DFT results

When rhombohedral Ag2CdPuO6 (No. 148) is calculated with r2SCAN, the magnetisation is 0.17 T and the spin polarisation at Fermi level is -63 %.
When trigonal KInSiF6 (No. 149) is calculated with r2SCAN, the volume is 17.5 Å³ per atom.